Simulation summary

At the HSE06 on r²SCAN geometries level, an In atom (bonded to 6 O at 2.08 to 2.37 Å) in amorphous 2:1:1 indium-gallium-zinc oxide (sample 5, generated by quenching, no defect introduced) (remark: such values missed their lab check, which had only other elements; a learned potential made the glass) shows a ¹¹⁵In quadrupolar coupling constant C_Q of 186 MHz.
At the HSE06 on r²SCAN geometries level, an In atom (bonded to 5 O at 2.05 to 2.32 Å) in amorphous form of InGaZnO₄ (sample 4, generated by quenching, no defect introduced) (remark: such values missed their lab check, which had only other elements; a learned potential made the glass) shows a ¹¹⁵In quadrupolar coupling constant C_Q of 408 MHz.
According to r2SCAN, an In atom (bonded to 6 O; 3.21 Å from the defect) at interstitial H (charge +1; as a hydroxyl; nearest metals In at 2.6 Å, In at 2.6 Å, Ga at 2.8 Å, In at 2.8 Å and In at 3.2 Å) in indium gallium oxide (amorphous, 3 In per 1 Ga) (remark: such values missed their lab check, which had only other elements; a learned potential made the glass; includes a lasting rearrangement of the glass; the sign means little, as η is near 1) has a ¹¹⁵In quadrupolar coupling constant C_Q of 147 MHz and a η_Q of 0.93.
According to LAK on r²SCAN geometries, an In atom (bonded to 4 O and 1 H; to 6 O without the defect; 1.81 Å from the defect) at an O vacancy holding one H (charge -1; as H on metal; the missing O was bonded to 1 In, 1 Ga and 1 Zn; nearest metals In at 2.0 Å, Zn at 2.1 Å, Ga at 2.6 Å, Ga at 3.2 Å and Zn at 3.5 Å) in amorphous In-Ga-Zn oxide (In:Ga:Zn = 1:2:1) (remark: such values missed their lab check, which had only other elements; a learned potential made the glass; metals trap two of the electrons, and in HSE06 such forms are almost never as stable as charge +1; includes a lasting rearrangement of the glass) has a ¹¹⁵In quadrupolar coupling constant C_Q of 212 MHz.
According to LAK on r²SCAN geometries, an In atom (bonded to 6 O; 3.69 Å from the defect) at an O vacancy holding one H (charge +1; as H on metal; the missing O was bonded to 2 In, 1 Ga and 1 Zn; nearest metals Zn at 1.8 Å, In at 2.0 Å, In at 2.1 Å, Ga at 2.8 Å and Ga at 3.5 Å) in amorphous 3:1:2 indium-gallium-zinc oxide (remark: such values missed their lab check, which had only other elements; a learned potential made the glass) has a ¹¹⁵In quadrupolar coupling constant C_Q of 96 MHz.
At the r2SCAN level, an In atom (with a share of the trapped electrons; neighbours O at 2.12, 2.16, 2.21, 2.35 and 2.63 Å; nearest metal In at 3.11 Å; 2.0 Å from the defect) at an O vacancy (charge 0; the missing O was bonded to 4 In; nearest metals In at 2.0 Å, In at 2.0 Å, In at 2.4 Å, In at 2.7 Å and In at 4.0 Å) in amorphous form of In₂O₃ (remark: such values missed their lab check, which had only other elements; a learned potential made the glass; it may ionize in a larger cell) shows a ¹¹⁵In quadrupolar coupling constant C_Q of -162 MHz and a η_Q of 0.45.
According to HSE06 on r²SCAN geometries, an In atom (with a share of the trapped electrons; neighbours O at 2.14, 2.23, 2.23, 2.26 and 2.48 Å; nearest metal Zn at 3.07 Å; 3.73 Å from the defect) at interstitial H (charge -1; as a hydroxyl; nearest metals Zn at 2.6 Å, In at 2.7 Å, In at 2.8 Å, Zn at 2.9 Å and In at 3.1 Å) in amorphous In-Zn oxide (In:Zn = 2:1) (remark: such values missed their lab check, which had only other elements; a learned potential made the glass; it may ionize in a larger cell; metals trap two of the electrons, and in HSE06 such forms are almost never as stable as charge +1) has a ¹¹⁵In quadrupolar coupling constant C_Q of -86 MHz and a η_Q of 0.48.
At the r2SCAN level, an In atom (bonded to 6 O at 2.12 to 2.26 Å) in amorphous 5:1:6 indium-gallium-zinc oxide (sample 2, generated by quenching, no defect introduced) (remark: such values missed their lab check, which had only other elements; a learned potential made the glass) shows a ¹¹⁵In quadrupolar coupling constant C_Q of -111 MHz and a η_Q of 0.66.
At the HSE06 on r²SCAN geometries level, an In atom (bonded to 5 O; to 6 O without the defect; 2.39 Å from the defect) at an O vacancy holding two H (charge +2; as one H on metal and a hydroxyl; the missing O was bonded to 1 In and 2 Ga; nearest metals Ga at 1.8 Å, Ga at 1.9 Å, In at 2.4 Å, Ga at 3.4 Å and In at 3.8 Å) in indium gallium oxide (amorphous, 1 In per 1 Ga) (remark: such values missed their lab check, which had only other elements; a learned potential made the glass) shows a ¹¹⁵In quadrupolar coupling constant C_Q of 307 MHz.
At the r²SCAN with semicore states level, an In atom (bonded to 6 O at 2.11 to 2.26 Å) in amorphous In-Ga-Zn oxide (In:Ga:Zn = 2:1:2) (defect-free, quenched sample 4) (remark: such values missed their lab check, which had only other elements; a learned potential made the glass) shows a ¹¹⁵In quadrupolar coupling constant C_Q of -61 MHz.
According to r2SCAN, an In atom (bonded to 6 O at 2.11 to 2.40 Å) in indium zinc oxide (amorphous, 1 In per 1 Zn) (sample 1, generated by quenching, no defect introduced) (remark: such values missed their lab check, which had only other elements; a learned potential made the glass) has a ¹¹⁵In quadrupolar coupling constant C_Q of 179 MHz and a η_Q of 0.46.
According to r2SCAN, an In atom (bonded to 6 O; 3.84 Å from the defect) at an O vacancy (charge 0; the missing O was bonded to 3 In; nearest metals In at 1.3 Å, In at 1.9 Å, In at 2.5 Å, In at 3.6 Å and In at 3.6 Å) in amorphous 10:1:1 indium-gallium-zinc oxide (remark: such values missed their lab check, which had only other elements; a learned potential made the glass; includes a lasting rearrangement of the glass) has a ¹¹⁵In quadrupolar coupling constant C_Q of 234 MHz and a η_Q of 0.69.
According to LAK on r²SCAN geometries, an In atom (bonded to 6 O; 3.08 Å from the defect) at interstitial H (charge -1; as a hydroxyl; nearest metals In at 2.4 Å, In at 2.5 Å, In at 2.6 Å, Ga at 2.8 Å and In at 3.1 Å) in amorphous In-Ga oxide (In:Ga = 2:1) (remark: such values missed their lab check, which had only other elements; a learned potential made the glass; the structure isn't a minimum in HSE06; it may ionize in a larger cell; metals trap two of the electrons, and in HSE06 such forms are almost never as stable as charge +1) has a ¹¹⁵In quadrupolar coupling constant C_Q of 233 MHz.
At the LAK on r²SCAN geometries level, an In atom (bonded to 6 O; to 5 O without the defect; 2.55 Å from the defect) at interstitial H (charge -1; as a hydroxyl; nearest metals Ga at 2.5 Å, In at 2.6 Å, Ga at 2.6 Å, In at 2.8 Å and Ga at 2.9 Å) in indium gallium oxide (amorphous, 1 In per 2 Ga) (remark: such values missed their lab check, which had only other elements; a learned potential made the glass; metals trap two of the electrons, and in HSE06 such forms are almost never as stable as charge +1; includes a lasting rearrangement of the glass) shows a ¹¹⁵In quadrupolar coupling constant C_Q of 178 MHz.
At the r2SCAN level, an In atom (bonded to 5 O at 2.13 to 2.17 Å) in amorphous In-Ga-Zn oxide (In:Ga:Zn = 4:1:1) (defect-free, quenched sample 1) (remark: such values missed their lab check, which had only other elements; a learned potential made the glass) shows a ¹¹⁵In quadrupolar coupling constant C_Q of 212 MHz and a η_Q of 0.39.
According to HSE06 on r²SCAN geometries, an In atom (bonded to 4 O; to 5 O without the defect; 2.38 Å from the defect) at an O vacancy holding one H (charge -1; as H on metal; the missing O was bonded to 3 In and 1 Zn; nearest metals In at 1.9 Å, In at 2.2 Å, In at 2.2 Å, In at 2.4 Å and Zn at 2.9 Å) in amorphous 4:2:3 indium-gallium-zinc oxide (remark: such values missed their lab check, which had only other elements; a learned potential made the glass; it may ionize in a larger cell; metals trap two of the electrons, and in HSE06 such forms are almost never as stable as charge +1) has a ¹¹⁵In quadrupolar coupling constant C_Q of 177 MHz.